Simulation summary

crystal, space group, theory, remark, formation energy from the elements [eV per atom]
Cs4RhO4, C2/m, N12, doubtful: it includes the strain energy of another functional's geometry, -1.0
CrMn₂SiS₆, "R3, no. 146", r2SCAN, -, -0.8
Al₃Cu₅Ni₄, "P3m1, no. 156", r2SCAN+rVV10, doubtful: it includes the strain energy of another functional's geometry, -0.3
BeCdHg4Zn2Te8, Cm, PET-OMat-S (machine-learned potential), -, -0.3
Ag₂AuSb₄, "C2/m, no. 12", PET-OMAD-S (machine-learned potential), -, 0.1
LiTiPb2O6, R3, PBEsol, -, -1.8
WMnB, "P4/mbm, no. 127", PBEsol, -, -0.4
Au2Te2Se, C2/m, HSE06, doubtful: it includes the strain energy of another functional's geometry, 0.1
Ag₂Mo₅, "C2/m, no. 12", HSE06, doubtful: it includes the strain energy of another functional's geometry, 0.6
FeGaSn, Pmmm, LDA, not the ground state; doubtful, -0.1
KTlAu2I4, I222, LDA, doubtful: it includes the strain energy of another functional's geometry, -0.7
Y3Sc3Ga2N8, R3m, AM05, doubtful: it includes the strain energy of another functional's geometry, -1.3
Ta5WMo4, P4/mmm, r2SCAN+rVV10, -, -0.2
PuCs₂O₂Cl₄, "C2/m, no. 12", PBEsol, -, -2.2
Al₆Zn₆Y₂Gd, "Fmmm, no. 69", HSE06, -, -0.4
RuTl₂Cl₂Br₄, "C2/m, no. 12", MACE-MPA-0 (machine-learned potential), -, -0.8